Calculated properties

| formula | symmetry | system | theory | remark | result |
|---|---|---|---|---|---|
| InGaZnO4 (amorphous, surface OH: 6.9 nm⁻²) | - | band of the rock of CH3 bonded to Ga (mixed with the Ga-O stretch of OH bonded to Ga; the lower in wavenumber of 2 such; 2 modes per cell) at the reacting site before the step O-GaMe2* + H2O → O-GaMe(OH)* + CH4 (earlier: GaMe3 binds at O-H and loses Me as CH4), supercell cross-section 1.2 nm² | rev-vdW-DF2 | such values missed their lab check in r2SCAN+rVV10; one small patch, and a learned potential made the glass | harmonic wavenumber (intensity-weighted mean) 677 cm-1 |
| HCOOH* → COOH* + H* on Rh(111) already carrying 3.0 × 10¹⁴ PF3/cm² | - | cell cross-section 1.01 nm^2 | harmonic transition-state theory on optB88-vdW//rev-vdW-DF2 | the same calculation in rev-vdW-DF2 missed its lab check on clean surfaces' barriers | log10 of the forward rate constant in s⁻¹ (200 °C) 8.1; log10 of the forward rate constant in s⁻¹ (300 °C) 8.9; log10 of the forward rate constant in s⁻¹ (400 °C) 9.4; log10 of the backward rate constant in s⁻¹ (300 °C, per site at unit coverages) 4.3 |
| Si | - | substitutional Au neighboring a C interstitial (Au_Si–C_i), spin-polarized, total moment 2 μB at charge state +1 and 1 μB at charge state 0 | r²SCAN | the same atoms are lower as another defect; the spin is unsure; such values missed their lab check | relaxation energy (charge +1, from the geometry of charge 0) 0.07 eV; Huang Rhys factor (charge +1, from the geometry of charge 0) 3.5; effective phonon energy (charge +1, along the +1/0 configuration coordinate) 20 meV; relaxation energy (charge 0, from the geometry of charge +1) 0.08 eV; Huang Rhys factor (charge 0, from the geometry of charge +1) 3.9; effective phonon energy (charge 0, along the +1/0 configuration coordinate) 20 meV |
| α-Al2O3 | R-3c | N on O's site, net spin 0 μB at charge +3 and 1 μB at charge +2 | HSE | it has rearranged away from the named sites | mass-weighted displacement ΔQ between the charge states (+3/+2) 3.48 amu^½ Å; largest displacement of an atom between the charge states (+3/+2) 0.54 Å |
| Ge(111), with one H on each top Ge atom | - | etch step (*Ge)3GeH + CF3(g) → (*Ge)3Ge• + CHF3(g) (CF3• taking H), 1.25 nm² cell | HSE06-D3(BJ)//r2SCAN+rVV10 with a ωB97M-V cluster correction | not checked against measurements | adsorption energy before reaction (negative if bound) -0.11 eV; reaction energy (from the separated reactants to the separated products) -1.63 eV; reaction energy (from the separated reactants to the adsorbed products, before desorption) -1.76 eV; desorption energy of the gaseous product 0.13 eV |
| P interface diffusion at the Mo(110) ∥ TiN(111) CSL interface (Ti termination) | - | 14:13 coincidence cell, rotation angle 0.8°, TiN strained by 0.2% and -2.7% | RPBE | the same calculation in r2SCAN missed its lab check; an idealized interface | energy of the substitutional P above the most stable state of P there 0.00 eV; energy of the pair of substitutional P and a vacancy on Mo sites above the most stable state of P there 2.13 eV; energy of the P interstitial or interstitialcy above the most stable state of P there 0.75 eV |
| an extra Ga atom in amorphous ZrB2 | - | relaxed from the largest voids, mean over sites | RPBE on r2SCAN geometries | not checked against measurements; a learned potential made the glass | solution energy (against bulk Ga) 0.77 eV |
| α-cristobalite SiO2(101) with 4.9 single silanols per nm² | - | loss peak (mostly the antisymmetric C-H stretch of CH3 bonded to N; the higher in wavenumber of 2 such) in the infrared difference spectrum (after less before, reacting groups only, field normal to the surface, 20 cm-1 line width) of the step O-Hf(NEtMe)(OH)2* + H2O → O-Hf(OH)3* + HNEtMe (earlier: Hf(NEtMe)4 binds at O-H and loses NEtMe as HNEtMe, then H2O replaces the grafted group's NEtMe with OH, releasing HNEtMe (twice)), 1.6 nm² cell | r2SCAN+rVV10 | such values missed their lab check in r2SCAN+rVV10; the product may have lower forms | harmonic wavenumber 3035 cm-1 |
| polar orthorhombic (Pca21) Hf0.5Zr0.5O2 | - | coherent with the (011) plane of the polar phase at -1% biaxial strain, in its own most stable orientation, one SQS supercell (Hf16Zr16O64) | r2SCAN+rVV10 | - | volume per cation site 33.13 Å³; mean in-plane stress (positive if tensile) -3.8 GPa |
| Ir(111) with a (2×2) O adlayer at quarter-monolayer coverage in fcc hollows | - | band of the C-C stretch of CH bonded to two C, Ir and Pt (mixed with the C-C stretch of CH bonded to two C and Pt; bend of CH bonded to two C, Ir and Pt; one mode per cell) at the reacting site after the step Pt(MeCp)Me3 → C9H15Pt* + H* (Pt(MeCp)Me3 dissociates at a C-H bond of the ring's methyl), supercell cross-section 1.0 nm² | r2SCAN+rVV10 | not checked against measurements; the product may have lower forms | infrared intensity (per cell, field normal to the surface) 1.0 km/mol |
| N substituting for O near the a-Al2O3/a-InGaZn4O7 interface | - | 0.3 Å from interface 1 on the amorphous Al2O3 side | TASK | one site in one model; one charge is only metastable; the glass itself may hold the carrier; includes a wider rearrangement of the stack; the same calculation in HSE06 missed its lab check | transition level above valence band of amorphous InGaZn4O7 (+3/+2) -0.13 eV |
| tetragonal SrTiO3 | - | Os on the Ti site (Os_Ti), charge +3, spin 1/2, about C1 symmetry, nucleus: O with 1 Os at 1.82 Å, 1 Ti at 2.21 Å and 2 Sr at 2.75 to 2.80 Å, 1.82 Å from the atom with the most spin | PBEsol on HSE06 geometries | some of the distortion may be the host's own | isotropic ¹⁷O hyperfine coupling a 0.72 MHz; axial ¹⁷O hyperfine coupling b (A∥ = a + 2b) -1.42 MHz; quadrupole coupling eQVzz/h of ¹⁷O -1.12 MHz; net spin on the atom (in its Voronoi cell) -0.014 electrons |
| wurtzite ZnO | P63mc | Ag on Zn's site next to Na on Zn's site, charge -1, spin 1/2, about Cs symmetry, nucleus: Zn with 4 O at 1.92 to 1.98 Å, 3.11 Å from the atom with the most spin, mean of 2 alike | r2SCAN on HSE06 geometries | sensitive to the k-mesh; the isotropic part lacks core polarization | isotropic ⁶⁷Zn hyperfine coupling a -3.34 MHz; axial ⁶⁷Zn hyperfine coupling b (A∥ = a + 2b) -0.79 MHz |
| homogeneous gas reaction TiBr4 + GeH2 → Ti(GeH2Br)Br3 (bond insertion) | - | - | transition-state theory with Eckart tunneling on PBE0-D3(BJ)//ωB97X-D3(BJ) | the same calculation in ωB97M-V missed its lab check on rates; overstated, as the saddle lies below the reactants; may be far slower at low pressure | log10 of the rate constant in cm³ molecule⁻¹ s⁻¹ (100 °C, high-pressure limit) -9.6; log10 of the rate constant in cm³ molecule⁻¹ s⁻¹ (200 °C, high-pressure limit) -9.9; log10 of the rate constant in cm³ molecule⁻¹ s⁻¹ (300 °C, high-pressure limit) -10.4; log10 of the rate constant in cm³ molecule⁻¹ s⁻¹ (400 °C, high-pressure limit) -10.7 |
| reaction Pt(MeCp)(CH3)3(g) + 3/8 CH3OH(g) → Pt(s) + cyclo[C(CH2)CHCHCHCH](g) + 3/2 C2H2(g) + 3/8 CO(g) + 17/4 H2(g) | - | - | ωB97M-V with measured sublimation enthalpies | this method missed its lab check | reaction enthalpy at 298 K 4.14 eV |
| rutile GeO2 | P42/mnm | C on O's site, charge -1, 1 unpaired electron, no free-carrier scattering, 1e20 defects/cm³, averaged over directions | HSE06 (partly with r2SCAN force constants) + T-matrix and Boltzmann transport | the same calculation in r2SCAN missed its lab check on dopants that give free carriers; the defect's scattering is probably a little low; leaves out scattering by the defect's spin or reorientation | lattice thermal conductivity at 300 K (with only the defect's force-constant change) 48.2 W/(m K) |
| surface reaction NH3_ads → NH2_ads + H_ads on Mo(321) with 7.2 × 10¹⁴ cm⁻² of preadsorbed Br | - | cell cross-section 1.11 nm^2 | harmonic transition-state theory on r2SCAN+rVV10//rev-vdW-DF2 | the same calculation in rev-vdW-DF2 missed its lab check on clean surfaces' barriers | log10 of the forward rate constant in s⁻¹ (200 °C) 4.7; log10 of the forward rate constant in s⁻¹ (300 °C) 6.1; log10 of the forward rate constant in s⁻¹ (400 °C) 7.1; log10 of the backward rate constant in s⁻¹ (300 °C, per site at unit coverages) -2.9 |
| Cu | Fm-3m, #225 | atomic silicon adsorbed on the (111) surface, close-packed, square-faceted A steps separated by 12.4 Å terraces on unreconstructed vicinal (557), one Si for every 7.6 Å of step | RPBE on rescaled PBEsol geometries | the same calculation in r2SCAN+rVV10 missed its lab check | binding energy to the step (from its best terrace site to its best step site, positive if it gathers at steps) 0.89 eV; change in the step energy per length (on moving the Si from the terrace to the step) -114 meV/Å; log10 of the ratio of its best step site's occupancy to its best terrace site's (dilute Boltzmann estimate at 25 °C) 15.1; log10 of the ratio of its best step site's occupancy to its best terrace site's (dilute Boltzmann estimate at 200 °C) 9.5; log10 of the ratio of its best step site's occupancy to its best terrace site's (dilute Boltzmann estimate at 400 °C) 6.7 |
| Ni2Al3 | P-3m1, #164 | sulfur trapped by the aluminum vacancy, energetically preferred site on the Al sublattice | r²SCAN | not checked against measurements; the lowest interstitial has a host atom off its site, which may take a high barrier to reach; in the undisturbed crystal it would dissolve less, bind to vacancies more strongly and perhaps move faster; includes the vacancy's move to another kind of site | log10 of the vacancies per host atom needed to trap half of the S (100 °C) -40.7; log10 of the vacancies per host atom needed to trap half of the S (400 °C) -22.8; log10 of the vacancies per host atom needed to trap half of the S (800 °C) -14.5 |
| gaseous Ti(vinyl)(NMe2)3⁻ | - | doublet, anion of: tris(dimethylamido)(vinyl)titanium | ωB97X-D3(BJ) | - | Hirshfeld charge on the Ti atom 0.42 e; Hirshfeld charge on the vinyl ligand -0.41 e; least positive Hirshfeld charge on one dimethylamido ligand -0.34 e; most positive Hirshfeld charge on one dimethylamido ligand -0.32 e; Hirshfeld spin population on the Ti atom 0.86; Hirshfeld spin population on the vinyl ligand 0.06 |
| product complex of the gas-phase ligand exchange TiCpCl3 + Zn(C2H5)2 → Ti(C2H5)CpCl2 + Zn(C2H5)Cl | - | spin-zero state | PBE0-D3(BJ)//ωB97X-D3(BJ) | not checked against measurements | enthalpy at 298 K relative to the separated reactants -52.7 kJ/mol |
| clean Co(0001) | - | ordered monolayer of the phosphonic acid C7H9O3P (R-PO(OH)2 → RPO3H* + ½ H2, R = benzyl) | rev-vdW-DF2 | this kind of calculation missed its lab check | packing density with the lowest energy per molecule (out of 3.17, 3.81 and 4.76) 4.76 molecules/nm² |
| gas-phase dissociative electron attachment e⁻ + SbMe2Ph → SbMePh + CH3⁻ | - | - | ωB97M-V//ωB97X-D3(BJ) | not checked against measurements | thermochemical threshold energy at 0 K 2.42 eV |
| near-interface V_Ga for SiO2 on polar-face Al0.25Ga0.75N | - | Al0.25Ga0.75N (000-1) N-face against SiO2, interface 2, 1.2 Å into Al0.25Ga0.75N, site bonded to 4 N | r²SCAN | one site in one model; a metastable level in HSE06; the defect moves or rebonds away from this site; the same calculation in HSE06 missed its lab check | transition level above valence band of Al0.25Ga0.75N (-1/-2) 1.44 eV |
| SiGe oxide etching by aqueous H3PO4 plus H3O⁺ (cluster Si(OH)3-OGe(OH)3, Si-O bond broken) | - | associative route in 1 M pre-associated etchant with 3 extra explicit solvent waters | PBE0-D3(BJ)/SMD//B3LYP-D4 | this method missed its lab check; the change with temperature is unreliable | log10 of the Eyring rate per bond in s⁻¹ (80 °C, 1 mol/L of preassociated etchant) 2.6; log10 of the Eyring rate per bond in s⁻¹ (160 °C, 1 mol/L of preassociated etchant) 2.3 |
| amorphous Ga-Zn oxide (Ga:Zn = 5:1) | - | O atom (bonded to 1 Ga and 2 Zn; 3.05 Å from the defect) at interstitial H (charge +1; as a hydroxyl; nearest metals Ga at 2.3 Å, Ga at 2.5 Å, Zn at 2.6 Å, Ga at 2.6 Å and Zn at 3.1 Å) | r²SCAN | not checked against measurements; a learned potential made the glass; without the cell's charged background, about 0.2 eV higher per unit of positive charge; with the core hole its sign may differ | initial-state O 1s binding-energy shift (relative to its element's mean in the defect-free film) -0.25 eV; initial-state O 1s binding-energy shift (relative to the same atom without the defect) 0.31 eV |
| gaseous Co(acac)3 | - | name: tris(acetylacetonato)cobalt | G0W0@ωB97X-D3(BJ)//ωB97X-D3(BJ) | not checked against measurements | binding energy of occupied level 25 (counted from the highest, with levels of like energy grouped) 19.0 eV; binding energy of occupied level 26 (counted from the highest, with levels of like energy grouped) 22.3 eV; binding energy of occupied level 27 (counted from the highest, with levels of like energy grouped) 23.6 eV; binding energy of occupied level 28 (counted from the highest, with levels of like energy grouped) 24.3 eV; binding energy of occupied level 29 (counted from the highest, with levels of like energy grouped) 31.0 eV; binding energy of occupied level 30 (counted from the highest, with levels of like energy grouped) 31.6 eV |
| MoP | P-6m2, #187 | interstitial Cl diffusion, Cl kicks out P and occupies its site en route, parallel to [001], the direction of fastest transport, in 1 bar Cl2, dilute-solution approximation, ignoring compound precipitation | RPBE + harmonic transition-state theory on rescaled r2SCAN geometries and vibrations | not checked against measurements; the small cell strains the saddle, raising its energy; one saddle of the network is mostly a move of host atoms, with an assumed prefactor; reaching this path from the most stable site may cost more | log10 of the permeability in atoms/(m s) (100 °C) -105.1; log10 of the permeability in atoms/(m s) (400 °C) -50.2; log10 of the permeability in atoms/(m s) (800 °C) -24.7 |
| GaP | - | P on the Ga site (P_Ga), spin-polarized, total moment 0 μB at charge state +2 and 1 μB at charge state +1 | r²SCAN | such energies were too low in their lab check | vertical emission energy if radiative (electron capture at charge +2) 0.82 eV; vertical photoionization energy (electron release from charge +1) 1.52 eV; vertical emission energy if radiative (hole capture at charge +1) 0.33 eV; vertical photoionization energy (hole release from charge +2) 1.03 eV |
| amorphous gallium-zinc oxide (2:1 Ga:Zn) | - | O atom (bonded to 2 Ga and 1 Zn; 3.12 Å from the defect) at an O vacancy holding one H (charge +1; as H on metal; the missing O was bonded to 3 Ga; nearest metals Ga at 1.8 Å, Ga at 1.9 Å, Ga at 2.8 Å, Ga at 3.5 Å and Ga at 3.7 Å) | HSE06 on r2SCAN geometries | such values missed their lab check; a learned potential made the glass; includes a lasting rearrangement of the glass | quadrupole coupling C_Q of ¹⁷O 6.06 MHz |
| the gas-phase dissociative ionization e⁻ + C2F5CH2OH → CF3CFCH2OH + F⁺ + 2 e⁻ | - | parent molecule: 2,2,3,3,3-pentafluoro-1-propanol | CCSD(T)//ωB97X-D3(BJ) | - | thermochemical threshold energy at 0 K 22.40 eV |
| HfO2 on SiO2 (both amorphous) | - | O atom (bonded to 1 Si at 1.62 Å and 2 Hf at 2.06 to 2.34 Å; 4.0 Å from the defect's centre; 0.9 Å into the amorphous HfO2 from the interface) at an O vacancy with added H (charge +1; 1.2 Å into the amorphous HfO2 from the interface) in a stack | HSE06 ΔSCF | atoms' shifts narrowly missed their lab check; one small model of the interface | core-level O 1s binding-energy shift (relative to the mean line inside the amorphous HfO2 without the defect) 1.23 eV |